{"formula": "HfZrO4 (HZO)", "sg": "#7", "case": "defect pair of aluminum incorporated on the zirconium sublattice and hydrogen at an interstitial site, net spin 1 μB at charge +1 and 0 μB at charge 0", "xc": "DD-r2SCAN", "remark": "the same atoms are lower as another defect; such values missed their lab check", "vertical emission energy if radiative (electron capture at charge +1) [eV]": 3.96}
{"formula": "baddeleyite-type hafnium oxide", "case": "defect pair of carbon incorporated on the oxygen sublattice and an oxygen vacancy, on the O site with 4 Hf neighbours at a mean 2.20 Å and the O site with 4 Hf neighbours at a mean 2.20 Å, net spin 1 μB at charge -1 and 0 μB at charge -2, in a metastable form at charge -1", "xc": "HISS", "remark": "the host also self-traps holes; such values missed their lab check", "vertical emission energy if radiative (hole capture at charge -2) [eV]": 4.09, "vertical photoionization energy (hole release from charge -1) [eV]": 5.99}
{"formula": "m-zirconia", "case": "zirconium self-interstitial, net spin 0 μB at charge +4 and 1 μB at charge +3", "xc": "HISS", "remark": "an unsure charge correction; the host also self-traps holes; such values missed their lab check", "vertical emission energy if radiative (hole capture at charge +3) [eV]": 2.61, "vertical photoionization energy (hole release from charge +4) [eV]": 4.43}
{"formula": "wurtzite aluminum nitride", "sg": "#186", "case": "aluminum on the nitrogen site, net spin 1 μB at charge -1 and 0 μB at charge -2", "xc": "r²SCAN", "remark": "such energies were too low in their lab check", "vertical emission energy if radiative (electron capture at charge -1) [eV]": 0.09, "vertical photoionization energy (electron release from charge -2) [eV]": 1.40, "vertical emission energy if radiative (hole capture at charge -2) [eV]": 3.51, "vertical photoionization energy (hole release from charge -1) [eV]": 4.82}
{"formula": "β-Ga2O3", "sg": "C2/m", "case": "Ti on Ga's site next to interstitial H, on the Ga site with 6 O neighbours at a mean 2.00 Å, net spin 0 μB at charge +2 and 1 μB at charge +1, in a metastable form at charge +1", "xc": "DD-r2SCAN", "remark": "the pair isn't bound at some charges; such values missed their lab check", "vertical emission energy if radiative (electron capture at charge +2) [eV]": 0.73, "vertical photoionization energy (electron release from charge +1) [eV]": 3.01}
{"formula": "diamond cubic silicon", "sg": "#227", "case": "defect pair of gold at a substitutional site and manganese at an interstitial site, net spin 3 μB at charge +1 and 4 μB at charge 0", "xc": "DD-r2SCAN", "remark": "may be a broken-symmetry spin state; such values missed their lab check", "vertical emission energy if radiative (electron capture at charge +1) [eV]": 0.59, "vertical photoionization energy (electron release from charge 0) [eV]": 0.78, "vertical emission energy if radiative (hole capture at charge 0) [eV]": 0.37, "vertical photoionization energy (hole release from charge +1) [eV]": 0.56}